Computed values

CuSnO2 in No. 99, 2D form, 4 ML | LDA (remark: doubtful) | DOS within ~0.2 eV of EF: 0.365 states/eV per atom
WReSe4 in No. 8, 2D form, 2 ML | PBE+D3(BJ) | DOS within ~0.2 eV of EF: 0.398 states/eV per atom
VTaO4 in I-4m2 | PBEsol | DOS within ~0.2 eV of EF: 0.490 states/eV per atom | spin polarisation of the electronic states near the Fermi level: 90.63 % | largest atomic spin magnetic moment: 1.765 Bohr magnetons
Ta2Nb3CN4 in No. 139, (1 1 0) face, thickness t = 8.8 Å | r2SCAN | DOS within ~0.2 eV of EF: 0.438 states/eV per atom
Ti2C in No. 227, (0 0 1) face, thickness t = 4.3 Å | PBE | DOS within ~0.2 eV of EF: 0.623 states/eV per atom
PdAu in No. 129 | r2SCAN (remark: doubtful) | DOS within ~0.2 eV of EF: 0.744 states/eV per atom
Au4Ag in No. 166, (10-11) face, thickness t = 10.1 Å | PBE | DOS within ~0.2 eV of EF: 0.281 states/eV per atom
Ni3IrGe2Si2 in No. 107, (1 0 0) face, thickness t = 6.9 Å | r2SCAN | DOS within ~0.2 eV of EF: 0.481 states/eV per atom
GeSi4C in No. 156, (11-20) face, thickness t = 5.5 Å | PBE | DOS within ~0.2 eV of EF: 0.303 states/eV per atom
fcc Fe | PBEsol (remark: not the ground state) | DOS within ~0.2 eV of EF: 1.581 states/eV per atom | mean Fermi velocity ⟨vF⟩: 3.664 10⁵ m/s | spin polarisation of the electronic states near the Fermi level: 9.89 % | largest atomic spin magnetic moment: 0.989 Bohr magnetons; vs observed: ordered moment = 0.7 μB (γ, for Fe, neutron diffraction)
FeCo2Ni4 in No. 166 | PBEsol | DOS within ~0.2 eV of EF: 1.081 states/eV per atom | spin polarisation of the electronic states near the Fermi level: -66.56 % | largest atomic spin magnetic moment: 2.412 Bohr magnetons
TiNbO4 in I-4m2, (100) surface, 7.8 Å film | PBE | DOS within ~0.2 eV of EF: 0.184 states/eV per atom
Y2AlSi2 in No. 71, (1 0 0) face, thickness t = 8.1 Å | r2SCAN (remark: doubtful) | DOS within ~0.2 eV of EF: 0.557 states/eV per atom
Fe2CoNi in No. 123 | BLYP | DOS within ~0.2 eV of EF: 1.171 states/eV per atom | mean Fermi velocity ⟨vF⟩: 2.448 10⁵ m/s | spin polarisation of the electronic states near the Fermi level: -76.72 % | largest atomic spin magnetic moment: 2.654 Bohr magnetons
CoCuAl in No. 216, (1 1 0) face, thickness t = 3.9 Å | PBE | DOS within ~0.2 eV of EF: 0.959 states/eV per atom | spin polarisation of the electronic states near the Fermi level: -46.75 % | largest atomic spin magnetic moment: 1.090 Bohr magnetons
IrPt3 in No. 123 | LDA | DOS within ~0.2 eV of EF: 1.713 states/eV per atom
Nb2W in No. 69 | PBE | DOS within ~0.2 eV of EF: 0.893 states/eV per atom | mean Fermi velocity ⟨vF⟩: 5.741 10⁵ m/s
Ti2GaSi in No. 26 | PBEsol | DOS within ~0.2 eV of EF: 0.689 states/eV per atom
CsCl-type LiAg, (1 1 0) face, thickness t = 11.2 Å | revPBE | DOS within ~0.2 eV of EF: 0.308 states/eV per atom
ScCoSi in No. 62, (0 1 0) face, thickness t = 5.9 Å | PBE | DOS within ~0.2 eV of EF: 0.674 states/eV per atom
Ni2MnGa in No. 139, (1 0 0) face, thickness t = 7.5 Å | PBE | DOS within ~0.2 eV of EF: 0.736 states/eV per atom | spin polarisation of the electronic states near the Fermi level: -8.64 % | largest atomic spin magnetic moment: 3.971 Bohr magnetons
AlNb2 in No. 194, (11-20) face, thickness t = 4.6 Å | PBE | DOS within ~0.2 eV of EF: 0.947 states/eV per atom
LuThAl6 in P-6m2, (11-20) surface, 9.4 Å film | r2SCAN | DOS within ~0.2 eV of EF: 0.486 states/eV per atom
Ca2AgSi, (010)-oriented film, around 8 Å in thickness, indices relative to the ordered structure's axes, outermost Ag exchanged for Cd | LDA | DOS within ~0.2 eV of EF: 0.608 states/eV per atom
Nb2CN in No. 166, (10-10) face, thickness t = 5.4 Å | PBE | DOS within ~0.2 eV of EF: 0.448 states/eV per atom
TiPdSi2 in No. 26, (0 1 0) face, thickness t = 9.5 Å | MS2 | DOS within ~0.2 eV of EF: 0.479 states/eV per atom
Ta2V in No. 69, (0 0 1) face, thickness t = 6.6 Å | PBEsol | DOS within ~0.2 eV of EF: 1.299 states/eV per atom
CoNiAl2 in No. 123, (1 1 0) face, thickness t = 6.0 Å | RPBE | DOS within ~0.2 eV of EF: 0.669 states/eV per atom
ThSb, (001)-oriented film, approximately 13 Å thick, with Sn on the outermost Sb sites | rev-vdW-DF2 | DOS within ~0.2 eV of EF: 0.736 states/eV per atom
Mn2Fe2Co in No. 12, (1 1 0) face, thickness t = 11.1 Å | WC | DOS within ~0.2 eV of EF: 1.336 states/eV per atom | spin polarisation of the electronic states near the Fermi level: 15.40 % | largest atomic spin magnetic moment: 2.748 Bohr magnetons
AgGaO2 in No. 156 | PBE (remark: doubtful) | DOS within ~0.2 eV of EF: 0.157 states/eV per atom
Heusler MnNi2Sb in No. 225, (1 1 0) face, thickness t = 6.3 Å | r2SCAN+rVV10 | DOS within ~0.2 eV of EF: 0.689 states/eV per atom | spin polarisation of the electronic states near the Fermi level: -19.44 % | largest atomic spin magnetic moment: 4.068 Bohr magnetons